First-principles data

Q: What does r2SCAN+rVV10 give for the reaction OH* + CF3COOH → O2CCF3* + H2O (surface group's replacement) on OH-covered bixbyite In2O3(111), bridging OH site density 3.4 per nm² (1.78 nm² supercell) (remark: not checked against measurements; the product isn't quite the equation's)?
A: The E(separated products) − E(separated reactants) is -1.02 eV, the ΔE_rxn from the separated reactants to the adsorbed products, prior to desorption is -2.03 eV and the product desorption energy is 1.01 eV.

Q: What does r2SCAN-D4/SMD//B3LYP-D4 with no outer waters give for [Ru(HO2)2(H2O)4]⁺(aq) + HO2⁻(aq) ⇌ [Ru(HO2)3(H2O)3](aq) + H2O (ligand, in any protonation state: peroxide) (remark: the same calculation in ωB97M-V/SMD missed its lab check; the method's mean absolute error on like measurements is 8.8 log units)?
A: The log K for binding at 25 °C is 18.3.

Task: estimate the harmonic transition-state theory on r2SCAN+rVV10//rev-vdW-DF2 result for Al(CH3)F2* dissociation to Al(CH3)F* + F* at the (111) surface of rhodium (remark: the same calculation in rev-vdW-DF2 missed its lab check on barriers; the saddle has no imaginary mode on a rigid slab; the slab's lower magnetic state isn't used).
Answer: log10 of the forward rate constant in s⁻¹ at 200 °C 1.1, log10 of the forward rate constant in s⁻¹ at 300 °C 3.2, log10 of the forward rate constant in s⁻¹ at 400 °C 4.8, log10(k_rev/s⁻¹) at 300 °C, per site at unit coverages 9.5 and log10 γ at 300 °C, γ = reaction probability per gas-surface collision -0.2

Task: estimate the transition-state theory on CCSD(T)//PBE0-D3(BJ) result for the gas-phase reaction RuCp(dmpd) + NH3 → RuCp(NH2) + Hdmpd (dmpd: 2,4-dimethylpentadienyl) (remark: not checked against measurements; the saddle lies below the separated products; the barrier from the reactants' complex may be much higher).
Answer: log10(k_obs/s⁻¹) under pseudo-first-order conditions, 100 Pa co-reactant, 200 °C -14.9, log10(k_obs/s⁻¹) under pseudo-first-order conditions, 100 Pa co-reactant, 300 °C -10.6 and log10(k_obs/s⁻¹) under pseudo-first-order conditions, 100 Pa co-reactant, 400 °C -7.5

Task: estimate the ωB97M-V//ωB97X-D3(BJ) result for the unimolecular decomposition FeCl⁻ → Fe⁻ + Cl in vacuum (remark: not checked against measurements).
Answer: fragmentation energy at 0 K 4.98 eV

Task: estimate the rev-vdW-DF2 result for the C_Se defect in freestanding single-layer 2H-WSe2 at −2% biaxial strain (remark: such values missed their lab check).
Answer: transition level ε(0/−) measured from the VBM 1.01 eV, transition level ε(0/−) measured down from the CBM 0.54 eV, (0/-1) charge transition level relative to the vacuum level -4.23 eV, transition level ε(−/2−) measured from the VBM 2.03 eV, transition level ε(−/2−) measured down from the CBM -0.48 eV and (-1/-2) charge transition level relative to the vacuum level -3.21 eV

Task: estimate the rev-vdW-DF2 result for the reaction Al(CH3)I* → Al(CH3)* + I* on Mo(111) (remark: this method missed its lab check; no saddle, as the path falls straight to the products; the top lies below the separated reactants or products).
Answer: proposed-path barrier height above the adsorbed initial state -0.01 eV

Task: estimate the ωB97M-V//r2SCAN+rVV10 result for PH3 adsorbed on amorphous Si3N4, surface groups: 4.3 NH2/nm² + 4.3 NH/nm² (surface cell area 1.16 nm²) (remark: not checked against measurements; one patch of a glass that a learned potential made; the slab has a lower form).
Answer: adsorption energy for molecular (undissociated) adsorption, negative if favorable -0.36 eV

Q: What does B3LYP-D4/C-PCM give for the first transition state in the aqueous cleavage of the Si-O bond of SiH3-OH by HF2⁻ (3 further explicit waters, etchant at 1 mol/L, associative path; at this point: Si-F forms and 2 H transfers)?
A: The length of the Si–O bond to the leaving group is 1.678 Å, the absolute value of the imaginary frequency is 151 cm^-1, the Si···F distance for the bond being formed is 2.181 Å and the angle between the incoming and leaving groups at the reaction center is 84 °.

Q: What does ωB97M-V//ωB97X-D3(BJ) give for the removal of one fluorine atom from an isolated SiF2(OH) molecule to leave SiF(OH) (remark: not checked against measurements)?
A: The 0 K bond dissociation energy is 4.30 eV.

Q: What does PBE0-D3(BJ)//ωB97X-D3(BJ) give for the gas-phase dissociative electron attachment e⁻ + SH(OiPr) → SH⁻ + OiPr (remark: not checked against measurements)?
A: The thermochemical threshold at 0 K is 0.30 eV.

Task: estimate the dielectric-dependent range-separated hybrid r2SCAN result for an adatom of Mo on free-standing monolayer MoS2 (2H) under 2% biaxial compression (remark: the same atoms are lower as another defect; such values missed their lab check).
Answer: transition level ε(+/0) measured from the VBM 1.61 eV, transition level ε(+/0) measured down from the CBM 1.40 eV, (+1/0) charge transition level relative to the vacuum level -4.96 eV, transition level ε(0/−) measured from the VBM 2.67 eV, transition level ε(0/−) measured down from the CBM 0.35 eV and (0/-1) charge transition level relative to the vacuum level -3.91 eV

Task: estimate the HSE06 (partly with r2SCAN force constants) + T-matrix and Boltzmann transport result for a N_{O} center in monoclinic zirconia [No. 14] (three-coordinate oxygen site, charge state -1, defect density 1 × 10^20 cm^-3, without electron-phonon scattering, orientationally averaged) (remark: the same calculation in r2SCAN missed its lab check on dopants that give free carriers; the defect's scattering is probably a little low; the host's anharmonic force constants fit less well than usual).
Answer: reduction in lattice thermal conductivity at 300 K 2.3 % and Δ(1/κ) at 300 K 2.1 m K/kW

Q: What does LAK + Landauer transport give for the asymmetric 51.7° grain boundary (6 -8 5)/(2 0 -1) (Σ25) in fcc Cu (remark: the same calculation in r2SCAN missed its lab check)?
A: The Sharvin-corrected specific resistance is 0.194 fΩ m², the average reflection probability R for electrons incident from the (6 -8 5) grain is 16.7 %, the average reflection probability R for electrons incident from the (2 0 -1) grain is 19.4 % and the areal Landauer conductance is 0.9309 ×10¹⁵ S/m².

Q: What does harmonic transition-state theory on r2SCAN+rVV10//rev-vdW-DF2 give for the reaction Al(C2H5)3* + TiF4* → Al(C2H5)3F* + TiF3* on Al-terminated Al3Ti(110) (remark: the same calculation in rev-vdW-DF2 missed its lab check on barriers; may include the slab's own magnetism; only an estimate, as no saddle converged; a reactant or product has no intact minimum)?
A: The log10(k_rev/s⁻¹) at 300 °C, per site at unit coverages is 6.2.

Q: What does r2SCAN on HSE06 geometries give for a N_{Al} center in wurtzite aluminum nitride [No. 186] (charge -3, spin 1/2, about C1 symmetry, nucleus: N with 1 N at 1.34 Å and 2 Al at 1.79 to 1.97 Å, part of the defect and with the most spin)?
A: The ¹⁴N nuclear quadrupole coupling constant is -4.50 MHz and the spin density integrated over the atom's Voronoi cell is 0.436 electrons.